DFT results

AM05 gives zinc-blende MnN [F-43m] (remark: doubtful) a density of states within about 0.2 eV of the Fermi level of 0.591 states/eV per atom.